Simulation summary

β-Si3N4 (P63/m), P on Si's site next to interstitial H, charge -1, spin 1/2, about C1 symmetry, nucleus: Si with 4 N at 1.73 to 1.75 Å, 2.91 Å from the atom with the most spin / PBEsol on HSE06 geometries (remark: this charge is never the stable one) / Voronoi spin population of the atom: 0.017 electrons
4H-silicon carbide, pair made of a substitutional O impurity at the C site and the C vacancy, 4H polytype, charge -1, spin 1/2, on the hexagonal site of C and the quasi-cubic site of C, about Cs symmetry, nucleus: Si with 4 C at 1.88 to 1.92 Å, 4.15 Å from the atom with the most spin / r2SCAN on HSE06 geometries / Voronoi spin population of the atom: 0.006 electrons
diamond cubic Si (Fd-3m), B on Si's site next to S on Si's site, charge 0, spin 1/2, about C3v symmetry, nucleus: Si with 4 Si at 2.35 to 2.36 Å, 3.41 Å from the atom with the most spin, mean of 3 alike / r2SCAN on HSE06 geometries (remark: probably depends on the cell's size) / Voronoi spin population of the atom: 0.020 electrons
alpha-quartz silica, native Si interstitial, charge +3, spin 1/2, about C1 symmetry, nucleus: Si with 3 O at 1.58 to 1.78 Å and 1 Si at 2.61 Å, part of the defect and with the most spin / HSE (remark: this charge is never the stable one) / Voronoi spin population of the atom: 0.626 electrons / integrated s spin density inside the atomic PAW sphere: 0.201 electrons / atomic p spin population ρp (PAW sphere): 0.161 electrons / d-orbital spin population in the atom's PAW sphere: 0.011 electrons
monoclinic hafnium oxide (#14), Co in an interstitial position, charge 0, spin 1/2, about C1 symmetry, nucleus: Hf with 7 O at 2.06 to 2.28 Å and 1 Co at 2.71 Å, 2.71 Å from the atom with the most spin / PBEsol on HSE06 geometries / Voronoi spin population of the atom: -0.030 electrons
zinc-blende SiGe (F-43m), interstitial Ge, an ordered alloy, charge +1, spin 1/2, about Cs symmetry, nucleus: Ge with 4 Ge at 2.44 to 2.60 Å and 1 Si at 2.47 Å, part of the defect, 2.47 Å from the atom with the most spin / PBEsol on HSE06 geometries (remark: this charge is never the stable one) / Voronoi spin population of the atom: 0.037 electrons
monoclinic zirconia, pair made of the O vacancy and H in an interstitial position, charge -2, spin 1/2, on the O site with 4 Zr at a mean 2.21 Å, about C1 symmetry, nucleus: O with 4 Zr at 2.10 to 2.31 Å and 1 H at 2.27 Å, 4.05 Å from the atom with the most spin / r2SCAN on HSE06 geometries / Voronoi spin population of the atom: 0.032 electrons